{"formula": "a-TiO2 slab with 4.1 surface OH per nm²", "case": "reaction MoCl5 → MoCl4* + Cl* at a full inhibitor layer of acetylacetone (enol) (bound by Hacac + OH* → C5H7O2* + H2O; 2.0 per nm²), less one molecule per cell,, surface cell area 1.46 nm², p = 10 Pa", "xc": "transition-state theory on HSE06-D3(BJ)//r²SCAN+rVV10", "remark": "not checked against measurements; from a constrained structure, not a true saddle; one patch of a glass that a learned potential made; the true top may be higher; with estimated vibrations", "log10 of the rate constant of the reaction from the adsorbed state in s⁻¹ (400 °C)": 6.9}
{"formula": "a-Si3N4 surface bearing 4.3 NH2 groups and 4.3 NH groups per nm²", "case": "reaction N-H* + HfCp2Me2 → N-Hf(C5H5)Me2* + CpH (HfCp2Me2 = bis(cyclopentadienyl)dimethylhafnium), surface cell area 1.16 nm², p = 10 Pa", "xc": "transition-state theory on HSE06-D3(BJ)//r²SCAN+rVV10", "remark": "r2SCAN+rVV10 missed its lab check on sticking probabilities; an approximate top, which may be no true saddle; its edge-sharing tetrahedra may be unusually reactive; one patch of a glass that a learned potential made; the slab has a lower form; with estimated vibrations", "log10 of the rate constant of the reaction from the adsorbed state in s⁻¹ (250 °C)": -5.7}
{"formula": "pristine W(110)", "case": "reaction [C5H14NSi]* + Hf(OiPr)4 → OiPr* + [C5H14NSi]Hf(OiPr)3* (Hf(OiPr)4 = tetraisopropoxohafnium) at a full inhibitor layer of (dimethylamino)trimethylsilane (bound by SiMe3(NMe2) → SiC5H14N* + ½ H2; 2.0 per nm²), surface cell area 1.48 nm², p = 10 Pa", "xc": "transition-state theory on rev-vdW-DF2//r²SCAN+rVV10", "remark": "not checked against measurements; with estimated vibrations", "log10 of the rate constant of the reaction from the adsorbed state in s⁻¹ (250 °C)": -12.7}
{"formula": "amorphous SiO2 with 4.1 OH per nm²", "case": "reaction O-H* + RuO4 → O-RuO3(OH)* at a full inhibitor layer of butyltrihydroxysilane (bound by Si(nBu)(OH)3 + H* → SiC4H11O2* + H2O; 2.8 per nm²), 1.45 nm² cell, gas at 10 Pa", "xc": "transition-state theory on rev-vdW-DF2//r²SCAN+rVV10", "remark": "not checked against measurements; one patch of a glass that a learned potential made; the slab has a lower form; with estimated vibrations", "log10 of the rate constant of the reaction from the adsorbed state in s⁻¹ (250 °C)": -2.0}
{"formula": "a-Al2O3 slab with 7.2 surface OH per nm²", "case": "reaction [C5H9O2]* + MoCl5 → Cl* + [C5H9O2]MoCl4 at a full inhibitor layer of pivalic acid (bound by tBuCOOH + OH* → C5H9O2* + H2O; 3.6 per nm²), less one molecule per cell,, surface cell area 1.11 nm², p = 10 Pa", "xc": "transition-state theory on HSE06-D3(BJ)//r²SCAN+rVV10", "remark": "not checked against measurements; from a constrained structure, not a true saddle; one patch of a glass that a learned potential made; the slab has a lower form; with estimated vibrations", "log10 of the rate constant of the reaction from the adsorbed state in s⁻¹ (400 °C)": -0.1}
{"formula": "Si(100)-(2×1) with two H per dimer, one on each dimer atom", "case": "reaction SnCl4 → SnCl3* + Cl*, surface cell area 1.18 nm², p = 10 Pa", "xc": "transition-state theory on optB88-vdW//r²SCAN+rVV10", "remark": "r2SCAN+rVV10 missed its lab check on sticking probabilities; with estimated vibrations", "log10 of the rate constant of the reaction from the adsorbed state in s⁻¹ (250 °C)": -2.8}
{"formula": "bare amorphous HfO2 substrate", "case": "reaction MoCl5 → MoCl4* + Cl* at a full inhibitor layer of aniline (bound by aniline → C6H6N* + H*; 1.7 per nm²), less one molecule per cell,, surface cell area 1.19 nm², p = 10 Pa", "xc": "transition-state theory on HSE06-D3(BJ)//r²SCAN+rVV10", "remark": "not checked against measurements; one patch of a glass that a learned potential made; the reference layer relaxed to a lower form; with estimated vibrations", "log10 of the rate constant of the reaction from the adsorbed state in s⁻¹ (400 °C)": 8.8}
{"formula": "pristine Ru(0001)", "case": "reaction [C6H13S]* + HfCp(NMe2)3 → NMe2* + [C6H13S]Hf(C5H5)(NMe2)2 (HfCp(NMe2)3 = (cyclopentadienyl)tris(dimethylamido)hafnium) at a full inhibitor layer of hexanethiol (bound by HexSH → C6H13S* + ½ H2; 5.7 per nm²), less one molecule per cell,, surface cell area 1.57 nm², p = 10 Pa", "xc": "transition-state theory on optB88-vdW//r²SCAN+rVV10", "remark": "not checked against measurements; from a constrained structure, not a true saddle; with estimated vibrations", "log10 of the rate constant of the reaction from the adsorbed state in s⁻¹ (250 °C)": -50.9}
{"formula": "pristine Co(0001)", "case": "reaction Ru(EtCp)2 → Ru(EtCp)* + EtCp* (Ru(EtCp)2 = bis(ethylcyclopentadienyl)ruthenium) at a full inhibitor layer of butanethiol (bound by BuSH → C4H9S* + ½ H2; 6.1 per nm²), surface cell area 1.47 nm², p = 10 Pa", "xc": "transition-state theory on rev-vdW-DF2//r²SCAN+rVV10", "remark": "not checked against measurements; a surface atom is drawn up, over an unknown barrier; from a constrained structure, not a true saddle; the top may be a constrained point on the way into the layer; with estimated vibrations", "log10 of the rate constant of the reaction from the adsorbed state in s⁻¹ (250 °C)": -33.1}
{"formula": "pristine Mo(110)", "case": "reaction toluidine → C7H8N* + H* (by N-H scission; toluidine = p-toluidine), surface cell area 1.12 nm², p = 10 Pa", "xc": "transition-state theory on optB88-vdW//r²SCAN+rVV10", "remark": "r2SCAN+rVV10 missed its lab check on sticking probabilities; with estimated vibrations", "log10 of the rate constant of the reaction from the adsorbed state in s⁻¹ (250 °C)": 5.2}
{"formula": "clean (100)-oriented TiN surface", "case": "reaction AlMe2(OiPr) → AlMe2* + OiPr* (AlMe2(OiPr) = isopropoxodimethylaluminium), surface cell area 1.16 nm², p = 10 Pa", "xc": "transition-state theory on optB88-vdW//r²SCAN+rVV10", "remark": "r2SCAN+rVV10 missed its lab check on sticking probabilities; with estimated vibrations", "log10 of the rate constant of the reaction from the adsorbed state in s⁻¹ (250 °C)": -6.7}